Calculated properties

crystal	symmetry	method	result
NpNiBiO₆	#163	r2SCAN+U	field gradient Vzz (Bi) -6.05 ×10²¹ V/m²; field gradient's asymmetry (Bi) 0.00; quadrupole coupling size (Bi) 61.7 MHz; highest NQR line (Bi) 10.3 MHz; field gradient Vzz (Ni) -1.00 ×10²¹ V/m²; field gradient's asymmetry (Ni) 0.00
CrLaBaO₄	#107	r2SCAN+U	mean Bader basin volume (Ba) 21.3 Å³; mean Bader basin volume (La) 18.7 Å³; mean Bader basin volume (Cr) 7.6 Å³; mean Bader basin volume (O) 12.8 Å³
Zn₃AsP	#11	r2SCAN shifted to the HSE06 gap	refractive index at long wavelengths 3.71; electronic permittivity 13.7; refractive index at 589 nm 4.14; birefringence at long wavelengths 0.372; birefringence at 589 nm 0.812; onset of direct absorption at 1 per μm 0.47 eV
GaCu₂SeS₂	#9	r2SCAN	resistivity times mean free path along worst axis 31.2 ×10⁻¹⁶ Ω m²